When the (100) surface of PtNiSi2 (space group Pmn21) (7.0 Å film) is calculated with MACE-MPA-0 (machine-learned potential), the γ_surf is 1.59 J/m2.